{"formula": "Cs2CdBr2Cl2", "sg": "P21/m", "xc": "r2SCAN+rVV10", "mass per unit volume [g cm⁻³]": 3.90, "E_compound − E_competing phases [meV per atom]": 49, "cohesion energy [eV per atom]": 3.01}
{"formula": "LuRu₃Ge₂", "sg": "P6/mmm", "xc": "DFT (r2SCAN)", "mass per unit volume [g cm⁻³]": 10.40, "E_compound − E_competing phases [meV per atom]": 138, "cohesion energy [eV per atom]": 5.55, "electronic DOS g(EF) [per eV per atom]": 0.66}
{"formula": "Sr14(O2)15", "sg": "P-1", "xc": "DFT (r2SCAN)", "mass per unit volume [g cm⁻³]": 4.34, "E_compound − E_competing phases [meV per atom]": 30, "cohesion energy [eV per atom]": 4.48}
{"formula": "LiVO₂", "sg": "P6₃mc", "xc": "r2SCAN+U", "mass per unit volume [g cm⁻³]": 3.84, "E_compound − E_competing phases [meV per atom]": 39, "experimental value": "LiVO2 (R-3m): density 4.4 g/cm³"}
{"formula": "Li2BaO(O2)", "sg": "P4/mmm", "xc": "DFT (r2SCAN)", "mass per unit volume [g cm⁻³]": 4.25, "E_compound − E_competing phases [meV per atom]": 134, "cohesion energy [eV per atom]": 4.19}
{"formula": "V₂FePt₃", "sg": "Cmmm", "xc": "DFT (r2SCAN)", "mass per unit volume [g cm⁻³]": 14.45, "cohesion energy [eV per atom]": 5.74, "electronic DOS g(EF) [per eV per atom]": 0.589}
{"formula": "Li₃ZnInGe₂", "sg": "R3m", "xc": "r2SCAN+rVV10", "mass per unit volume [g cm⁻³]": 4.85, "E_compound − E_competing phases [meV per atom]": 18, "cohesion energy [eV per atom]": 2.81}
{"formula": "LiNi₃Fe₂O₈", "sg": "R-3m", "xc": "DFT (r2SCAN)", "mass per unit volume [g cm⁻³]": 5.24, "E_compound − E_competing phases [meV per atom]": 33, "cohesion energy [eV per atom]": 4.83}
{"formula": "Na₂SnS₃", "sg": "C2/m", "xc": "DFT (PBEsol)", "mass per unit volume [g cm⁻³]": 3.42, "experimental value": "Na2SnS3 (α (low-temperature), monoclinic, C2/c): density 3.39 g/cm³ (experimental density)"}
{"formula": "TlV2S4", "sg": "Imm2", "xc": "DFT (r2SCAN)", "mass per unit volume [g cm⁻³]": 4.91, "E_compound − E_competing phases [meV per atom]": 30, "cohesion energy [eV per atom]": 4.31}
{"formula": "K₂Mn₂ReO₆", "sg": "C2/m", "xc": "DFT (r2SCAN)", "mass per unit volume [g cm⁻³]": 5.13, "E_compound − E_competing phases [meV per atom]": 104, "cohesion energy [eV per atom]": 4.85}
{"formula": "KAgF₄ (potassium tetrafluoroargentate(III))", "sg": "I4/mcm", "xc": "DFT (r2SCAN)", "mass per unit volume [g cm⁻³]": 3.76, "E_compound − E_competing phases [meV per atom]": -75, "cohesion energy [eV per atom]": 3.13, "experimental value": "density 3.81 g/cm³ (KBrF4 type, powder, X-ray density)"}
{"formula": "BiNiO₃ (bismuth nickelate)", "sg": "R3", "xc": "DFT (r2SCAN)", "mass per unit volume [g cm⁻³]": 9.19, "E_compound − E_competing phases [meV per atom]": 32, "cohesion energy [eV per atom]": 4.24}
{"formula": "Fe8NiRh", "sg": "P1", "xc": "DFT (r2SCAN)", "mass per unit volume [g cm⁻³]": 8.40, "E_compound − E_competing phases [meV per atom]": 27, "cohesion energy [eV per atom]": 4.81, "electronic DOS g(EF) [per eV per atom]": 0.48}
{"formula": "CaMn2O4", "sg": "I41/amd", "xc": "r2SCAN+U", "mass per unit volume [g cm⁻³]": 4.09, "experimental value": "CaMn2O4 (marokite, Pbcm): density 4.63 g/cm³ (calculated from X-ray cell)"}
{"formula": "ZnCo₄O₅", "sg": "I-4m2", "xc": "r2SCAN+U", "mass per unit volume [g cm⁻³]": 5.34, "E_compound − E_competing phases [meV per atom]": 6}
{"formula": "Gd₃GaS₆", "sg": "Cmc2₁", "xc": "DFT (PBE)", "mass per unit volume [g cm⁻³]": 5.13, "E_compound − E_competing phases [meV per atom]": -18, "cohesion energy [eV per atom]": 4.96}
{"formula": "BaP₂N₄", "sg": "Imm2", "xc": "DFT (r2SCAN)", "mass per unit volume [g cm⁻³]": 4.58, "E_compound − E_competing phases [meV per atom]": 39, "cohesion energy [eV per atom]": 5.00}
{"formula": "RbAg₂NbS₄", "sg": "P-1", "xc": "r2SCAN+rVV10", "mass per unit volume [g cm⁻³]": 4.27, "E_compound − E_competing phases [meV per atom]": 25, "cohesion energy [eV per atom]": 4.13}
{"formula": "RhTiTe", "sg": "F-43m", "xc": "DFT (PBE)", "mass per unit volume [g cm⁻³]": 7.76, "E_compound − E_competing phases [meV per atom]": 176, "cohesion energy [eV per atom]": 5.02, "electronic DOS g(EF) [per eV per atom]": 0.94}
{"formula": "LiLa₂Cd", "sg": "Fm-3m", "xc": "DFT (r2SCAN)", "mass per unit volume [g cm⁻³]": 5.48, "cohesion energy [eV per atom]": 2.79, "electronic DOS g(EF) [per eV per atom]": 0.99}
{"formula": "Fe₄O₅(OH)₃", "sg": "P1", "xc": "r2SCAN+rVV10", "mass per unit volume [g cm⁻³]": 4.46, "cohesion energy [eV per atom]": 4.73}
{"formula": "SrSi₂ (strontium disilicide)", "sg": "P4₂/mmc", "xc": "DFT (r2SCAN)", "mass per unit volume [g cm⁻³]": 3.47, "E_compound − E_competing phases [meV per atom]": 47, "cohesion energy [eV per atom]": 4.09, "electronic DOS g(EF) [per eV per atom]": 0.25, "experimental value": "SrSi2 (cubic, P4332): density 3.35 g/cm³"}
{"formula": "TbNi₂Ga", "sg": "Pmma", "xc": "DFT (PBE)", "mass per unit volume [g cm⁻³]": 8.72, "E_compound − E_competing phases [meV per atom]": 5, "electronic DOS g(EF) [per eV per atom]": 0.49}
{"formula": "RbCrClF₂", "sg": "Cmcm", "xc": "r2SCAN+U", "mass per unit volume [g cm⁻³]": 3.17, "E_compound − E_competing phases [meV per atom]": 59}
{"formula": "LuHfNbO₆", "sg": "P1", "xc": "DFT (r2SCAN)", "mass per unit volume [g cm⁻³]": 8.59, "cohesion energy [eV per atom]": 7.30}
{"formula": "Ruddlesden-Popper SrLa₂Al₂O₇", "xc": "DFT (r2SCAN)", "mass per unit volume [g cm⁻³]": 6.09, "E_compound − E_competing phases [meV per atom]": 5, "cohesion energy [eV per atom]": 6.57}
{"formula": "MgPdPtAg", "sg": "F-43m", "xc": "DFT (r2SCAN)", "mass per unit volume [g cm⁻³]": 11.34, "E_compound − E_competing phases [meV per atom]": 75, "cohesion energy [eV per atom]": 4.02, "electronic DOS g(EF) [per eV per atom]": 0.20}
{"formula": "Fe₇Co₅Ga₄", "sg": "P-43m", "xc": "DFT (PBE)", "mass per unit volume [g cm⁻³]": 8.53, "E_compound − E_competing phases [meV per atom]": 26, "cohesion energy [eV per atom]": 4.54, "electronic DOS g(EF) [per eV per atom]": 0.88}
{"formula": "NbOsSi", "sg": "P-62m", "xc": "DFT (PBE)", "mass per unit volume [g cm⁻³]": 11.44, "cohesion energy [eV per atom]": 7.20, "electronic DOS g(EF) [per eV per atom]": 0.84}
{"formula": "Sr₂NiIr₃", "sg": "P6₃/mmc", "xc": "DFT (r2SCAN)", "mass per unit volume [g cm⁻³]": 12.02, "cohesion energy [eV per atom]": 5.15, "electronic DOS g(EF) [per eV per atom]": 0.65}
{"formula": "alpha-boron", "sg": "R-3m", "xc": "DFT (r2SCAN)", "mass per unit volume [g cm⁻³]": 2.48, "E_compound − E_competing phases [meV per atom]": 0, "cohesion energy [eV per atom]": 6.19, "experimental value": "B (brown): density 2.37 g/cm³; B (rhombohedral, R-3m): cohesive energy 5.77 eV per atom"}